Calculated properties

Within PBEsol, H interstitial at the 1/2⟨111⟩ screw dislocation in elemental tantalum (Ta) in Im-3m (b = 1/2⟨111⟩, line direction ⟨111⟩, defect spacing of 8.5 Å along the line) is found to have a nearest-neighbor distance of H at the dislocation core of 1.96 Å, a Löwdin charge on H at the dislocation core of -0.10 e, a separation between the most favourable binding site and the centre of the dislocation core of 2.2 Å and an excess Voronoi volume of its most stable site in the clean dislocation core of 1.6 %.